When bis(ethylcyclopentadienyl)ruthenium adsorbed on bare Pnma-NiSi(010) (b < a, c) (1.13 nm² periodic slab model) is calculated with r2SCAN+rVV10 (remark: crowded by its periodic images; the adsorbed molecule has a nearly broken bond; the slab has a lower form), the shortest Ru–Si distance between the molecule and the surface (Ru in the molecule, Si in the surface) is 2.36 Å, the shortest C–Si distance between the molecule and the surface (C in the molecule, Si in the surface) is 1.89 Å, the shortest C–Ni distance between the molecule and the surface (C in the molecule, Ni in the surface) is 2.11 Å, the maximum adsorption-induced Ru–C bond stretching in the molecule is 97 % and the net QTAIM (Bader) charge of the adsorbed species is -1.12 e.